Calculated properties

crystal & symmetry & case & functional & result & observed \\
\hline
Nb3TeI7 & P3m1 & holes & HSE06 with spin–orbit coupling & S (900 K, doping 1e+18 cm⁻³) 297 μV/K; S (900 K, doping 1e+19 cm⁻³) 543 μV/K; S (900 K, doping 1e+20 cm⁻³) 355 μV/K; S (900 K, doping 1e+21 cm⁻³) 169 μV/K & - \\
FH$_{3}$KO$_{3}$P & P2$_{1}$/c & - & DFT (r2SCAN) & wavenumber of the highest-lying longitudinal polar phonon 2927 cm-1 & - \\
Cr$_{2}$O$_{9}$Sr$_{3}$Ti & C2 & - & hybrid DFT (HSE06) & electronic part of the relative permittivity (ε$_{el}$) 6.02; index of refraction (n) 2.45; birefringence δ 0.171; sub-gap reflectivity R 0.177; electronic polarizability volume 25.6 Å³ per formula unit & - \\
rhombohedral Sb & R-3m & at 300 K & r²SCAN+rVV10 & lattice thermal conductivity (κ$_{l}$) along [100] 7.1 W m⁻¹ K⁻¹; lattice thermal conductivity κ$_{l}$ in the b direction 7.1 W m⁻¹ K⁻¹; c-axis lattice thermal conductivity 3.9 W m⁻¹ K⁻¹ & thermal conductivity 28.5 W/(m K) (single crystal, in the basal plane, 298 K), thermal conductivity 24 W/(m K) (rhombohedral, single crystal, along c, 298 K) \\